Calculated properties

formula  case  theory  WBI of the Au–N bond to the ligand's amino group  Au–hydroxido Wiberg BO
aqueous-phase [Au(NH<sub>2</sub>OH)(OH)]  linear, singlet, ligand bound by 1 amine N, protonated at O on N; ligand, in any protonation state: hydroxylamine  ωB97M-V/SMD//B3LYP-D4 with no outer waters  0.39  0.44